Calculated properties

RPBE//rev-vdW-DF2 gives RuCp2 adsorbed on Ru(0001) precovered with 7.5 NH per nm² (slab cell with a surface area of 1.59 nm²) (remark: the same calculation in rev-vdW-DF2 missed its lab check on clean surfaces; it binds differently on the clean surface) a ΔΔE_ads vs. clean surface (positive = weaker binding) of -0.22 eV. ωB97M-V//ωB97X-D3(BJ) predicts that gaseous IrCl(CO)3 (name: tricarbonylchloroiridium) has a lowest-energy spin multiplicity of 1. r2SCAN on HSE06 geometries predicts that a titanium–vacancy defect pair (TiGa–VGa) in beta-gallia (C2/m, No. 12) (charge 0, spin 1, on the Ga site with 4 O at a mean 1.84 Å and the Ga site with 4 O at a mean 1.84 Å, about C2h symmetry, nucleus: Ga with 6 O at 1.92 to 2.08 Å, 1.98 Å from the atom with the most spin, mean of 4 alike) has a ⁶⁹Ga quadrupolar coupling constant C_Q of 11.3 MHz and a N↑ − N↓ in the atom's Voronoi cell of -0.007 electrons. LAK gives orthorhombic SrPtIn4 (Cmcm, No. 63) (r2SCAN cell and atomic positions, with b > c > a) a Sharvin conductance per unit area through the (111) plane of 0.463 ×10¹⁵ S/m². r2SCAN meta-GGA gives tantalum diffusion by exchange with a vacancy in cubic HfN (hafnium mononitride) (Fm-3m, No. 225) (occupying the Hf lattice site, associated with a missing Hf atom) (remark: this method missed its lab check) an extrinsic diffusion activation energy (fixed vacancy concentration) of 4.51 eV. PBEsol ΔSCF on r2SCAN+rVV10 geometries gives a surface Si atom (bonded to 4 O, and to O of the adsorbate; 1.5 Å below the adsorbate-free surface's top heavy atom) beside intact adsorbed CF3COOH on surface of dried amorphous SiO2, with exposed Si atoms under strain and 1.4 free OH per square nanometre (0.69 nm⁻² coverage) (remark: its lab check passed, but had no case like this; one small patch, and a learned potential made the glass; the surface is metastable, as it has a lower form; at best metastable, as a reacted form is lower) a Si 2p3/2 core ionization energy (relative to the vacuum level of the surface with no adsorbate, calibrated using one experimental peak) of 109.20 eV and an E_B(Si 2p3/2) − E_B(substrate Si 2p3/2) of 0.63 eV. B2GP-PLYP-D3(BJ)//ωB97X-D3(BJ) predicts that gaseous AsH2(OtBu) (name: (tert-butoxy)arsine) (remark: not checked against measurements; the ion is at best metastable) has an IP_ad of 8.63 eV, an adiabatic electron affinity of -0.30 eV and an anion vertical detachment energy of 1.11 eV. HSE06 ΔSCF on r2SCAN+rVV10 geometries predicts that a Hf atom (bonded to 3 N and 5 C, and to O of the surface) of intact adsorbed HfCp(NMe2)3 on bare non-crystalline InGaZnO4 (0.86 nm⁻² coverage) (remark: its lab check passed, but had no case like this; one small patch, and a learned potential made the glass; its calibration, in a metal, may not carry over; less sure for a transition metal in a compound) has a Hf 4f7/2 core ionization energy (relative to the vacuum level of the surface with no adsorbate, calibrated using one experimental peak) of 21.83 eV. r2SCAN ΔSCF on r2SCAN+rVV10 geometries gives a C atom (bonded to 2 F, and to 2 Si of the surface) of intact adsorbed CF2 on bare Si(100), with buckled dimers (p(2×2)) (coverage 0.85 per nm²) (remark: not checked against measurements) a shift in C 1s core ionisation energy relative to carbon attached to 2 F in CF2 gas of -5.79 eV, a C 1s BE shift, initial-state part (reference: C bonded to 2 F in gas-phase CF2) of -0.72 eV and a final-state contribution to the C 1s core-level shift relative to C bonded to 2 F in gas-phase CF2 of -5.07 eV. scalar-relativistic LDA predicts that a pair of neutral Y and Pt atoms in vacuum (lowest electronic state found, head-on collision, vs. center-of-mass energy) (remark: not checked against measurements; lacks spin-orbit coupling, which matters here) has a closest-approach distance at 1 eV of 1.700 Å, a closest-approach distance at 3 eV of 1.660 Å, a closest-approach distance at 10 eV of 1.557 Å, a closest-approach distance at 30 eV of 1.398 Å and a closest-approach distance at 100 eV of 1.171 Å. PBE0-D3(BJ)//ωB97X-D3(BJ) gives an intermediate of the gas-phase ligand exchange WOCl4 + AlH3 → WH(O)Cl3 + AlH2Cl (singlet, with both the old and the new bonds) (remark: not checked against measurements) an enthalpy relative to the separated reactants at 298 K of -100.1 kJ/mol. RPBE on rescaled PBEsol geometries gives the (110) surface of NiSi2 (nickel disilicide) (fluorite structure, unreconstructed, terrace ending in a whole Si-Ni-Si layer, vicinal to (111), third lowest-energy edge termination in PBEsol at midway chemical potentials, whose least coordinated atom is Si with 3 neighbours, with 1 more Si atom per period than the crystal and its terraces would have) (remark: not checked against measurements) an electron work function of 4.76 eV. PBEsol ΔSCF on r2SCAN+rVV10 geometries gives an O atom (in C8H11O2Si; bonded to C and Si; one of 2 alike) of the adsorbed product of the step N-H* + SiPh(OMe)3 → N-SiPh(OMe)2* + MeOH on (0001) face of beta-Si3N4 bearing 6.0 NH2 and 6.0 NH species per square nanometre (0.67 nm⁻² coverage) (remark: its lab check passed, but had no case like this; the product may have lower forms) an O 1s core ionization energy (relative to the vacuum level of the surface with no adsorbate, calibrated using one experimental peak) of 536.51 eV. rev-vdW-DF2 predicts that adsorbed SiHCH3 on Co/Si-terminated CoSi2(110) has a total net Bader charge summed over the adsorbate atoms of 0.08 e, a ΔΦ_ads at an area of 1.21 nm² per adsorbate of -0.49 eV and a highest harmonic vibrational frequency of the adsorbate of 3040 cm-1. RPBE predicts that L10 TiGa (remark: not checked against measurements) has a Sharvin conductance per unit area through the (001) plane of 0.617 ×10¹⁵ S/m², a Sharvin conductance per unit area through the (100) plane of 0.771 ×10¹⁵ S/m², a Sharvin conductance per unit area through the (110) plane of 0.829 ×10¹⁵ S/m², a Sharvin conductance per unit area through the (101) plane of 0.748 ×10¹⁵ S/m², a Sharvin conductance per unit area through the (111) plane of 0.809 ×10¹⁵ S/m² and an average Sharvin conductance per unit area over all plane orientations of 0.762 ×10¹⁵ S/m². scalar-relativistic LDA predicts that a pair of neutral Co and Se atoms in vacuum (lowest electronic state found, head-on collision, vs. center-of-mass energy) (remark: not checked against measurements) has a closest-approach distance at 1 eV of 1.563 Å, a closest-approach distance at 3 eV of 1.513 Å, a closest-approach distance at 10 eV of 1.391 Å, a closest-approach distance at 30 eV of 1.218 Å, a closest-approach distance at 100 eV of 0.991 Å and a closest-approach distance at 300 eV of 0.785 Å. PBE0-D3(BJ)//ωB97X-D3(BJ) gives the Mn(OH)⁺ + OH⁻ channel in the electron-impact ion-pair dissociation of gas-phase Mn(OH)2 (remark: not checked against measurements) a minimum energy thermochemically required for the reaction at 0 K of 10.14 eV. LAK predicts that gamma′-Cu3Al (with b the longer of the a and b axes) (remark: not checked against measurements) has a Sharvin conductance per unit area through the (111) plane of 0.970 ×10¹⁵ S/m² and an average Sharvin conductance per unit area over all plane orientations of 0.960 ×10¹⁵ S/m². HSE06 hybrid DFT gives V_O-mediated F_O diffusion in hafnon (hafnium orthosilicate) (path: the lowest for long-range travel, charge +1) (remark: a rival form or path lies close; not checked against measurements) a lowest eigenvalue of the saddle-point elastic dipole tensor relative to the orientation-averaged ground state (positive for lattice expansion) of -3.0 eV, an intermediate principal value of the saddle-point elastic dipole tensor relative to the orientation-averaged ground state (positive = expansive) of -1.1 eV and a ΔP_max, largest principal elastic dipole of the transition state after subtracting the orientation-averaged ground-state dipole (positive for dilatation of the crystal) of 5.4 eV. HSE06 ΔSCF on r2SCAN+rVV10 geometries gives a C atom (bonded to 3 H and C) of intact adsorbed EtSH on bare monoclinic HfO2(-111) (coverage 0.76 per nm²) (remark: its lab check passed, but had no case like this; at best metastable, as a reacted form is lower) a C 1s core ionization energy (relative to the vacuum level of the surface with no adsorbate, calibrated using one experimental peak) of 290.24 eV. ωB97M-V/SMD//B3LYP-D4 gives the first intermediate in the cleavage of the Ge–Si bond of the SiGe cluster model GeHF2-SiH3 by OH⁻ in water (3 further explicit waters, etchant at 1 mol/L, associative path; at this point: adduct) a WBI of the Ge–Si bond to the leaving group of 0.94, a charge of the central Ge in Knizia's intrinsic atomic orbital scheme of 1.08 e, an IAO partial charge of the leaving silicon atom of 0.40 e and a WBI(Ge–O, new bond) of 0.69. ωB97M-V//ωB97X-D3(BJ) predicts that the gas-phase dissociation YBr3⁺ → YBr2 + Br⁺ (remark: not checked against measurements) has a dissociation energy (T = 0 K) of 6.45 eV. ωB97M-V//ωB97X-D3(BJ) gives gaseous Mo(NtBu)2H2 (name: bis(tert-butylimido)dihydridomolybdenum) a N 2p component of the MO emptied upon vertical ionization of 68 %, a C 2p component of the MO emptied upon vertical ionization of 13 %, a Mo 4d component of the MO emptied upon vertical ionization of 9 % and a r_rms (ionized orbital, vertical ionization) of 2.2 Å. HSE06 on r2SCAN+rVV10 geometries predicts that wurtzite-type AlN with calcium substituted on 4.17% and tantalum on 2.08% of the cation sites (fully relaxed, one Al45Ca2TaN48 SQS, uniform switching through the layered hexagonal (P6_3/mmc) structure) has a calculated band-gap energy (at the transition state) of 3.30 eV.